{"formula": "monoclinic Zn2Ge2Sb3P", "sg": "C2", "xc": "DFT-r2SCAN", "net magnetic moment [μB/atom]": 0.00}
{"formula": "monoclinic CoC6H2O4N2·4H2O", "sg": "C2/c", "xc": "r²SCAN+rVV10", "density [g/cm³]": 2.01, "energy above competing phases [meV/atom]": 139, "cohesive energy [eV/atom]": 4.72}
{"formula": "hexagonal Pd2ScB", "sg": "P6222", "case": "(11-20) face", "xc": "DFT-r2SCAN", "surface energy [J/m2]": 1.77}
{"formula": "cubic Ga2Ti3O", "sg": "P4132", "xc": "DFT-r2SCAN", "formation energy [eV/atom]": -1.33}
{"formula": "orthorhombic Sn2ZnSr", "sg": "Cmcm", "case": "(001) face", "xc": "DFT-r2SCAN", "surface energy [J/m2]": 0.49}
{"formula": "orthorhombic Y3GeSe2", "sg": "Immm", "xc": "DFT-r2SCAN", "shear modulus [GPa]": 51, "Young's modulus [GPa]": 126}
{"formula": "CaAl2As2", "sg": "R-3m", "xc": "r²SCAN+rVV10", "shear modulus [GPa]": 45, "Young's modulus [GPa]": 109}
{"formula": "cubic Zn4RuZr", "sg": "F-43m", "xc": "DFT-r2SCAN", "formation energy [eV/atom]": -0.39}
{"formula": "tetragonal chromium oxytrifluoride", "sg": "P41", "xc": "r²SCAN+U fit to orders, Monte Carlo", "Curie temperature by the fit to orders [K]": 16}
{"formula": "tetragonal Al8Mn4Pr", "sg": "I4/mmm", "xc": "DFT-r2SCAN", "density [g/cm³]": 4.61, "energy above competing phases [meV/atom]": 14, "states at Fermi level [per eV per atom]": 0.33}
{"formula": "triclinic Fe13Ge2", "sg": "P-1", "case": "(100) face", "xc": "DFT-PBEsol", "surface energy [J/m2]": 2.50}
{"formula": "hexagonal AlScCO", "sg": "P63mc", "xc": "AFQMC on cohesion (against r²SCAN)", "correction by AFQMC to the cohesive energy [eV per atom]": -0.07}